First-principles data

L12 Pd₃Ag(111) surface, film 11.3 angstroms in thickness | r2SCAN+SOC | work function: 5.1 eV